Within HSEsol, WOCl4 in I4 is found to have a calculated energy band gap of 2.86 eV.
GaInS2 in R3m was studied in DFT-LDA, where its ΔEf equals -0.56 eV atom⁻¹.
Within GGA-PBEsol, ScNbO4 in I41/a is found to have a ΔEf of -3.13 eV atom⁻¹.
Within HSE, In3Ga3Sb5As in P3m1 is found to have a calculated energy band gap of 0.00 eV.
Within TM, Sc3Te2S2 in C2/m is found to have an electronic DOS in a window of about ±0.4 eV centered on the Fermi energy of 0.311 states/eV per atom.
Within HSEsol, Ti2Cu3 in C2/m (in the Ti2Pd3 lattice) is found to have a calculated energy band gap of 0.00 eV.
HfZr3CN3 in Pmm2 was studied in GGA-PBEsol, where its intrinsic resistivity at 300 K equals 13.5 μΩ·cm.
Within HISS, BaCd2AuZn in I4mm (in the BaMg2AuZn lattice) is found to have a calculated energy band gap of 0.00 eV.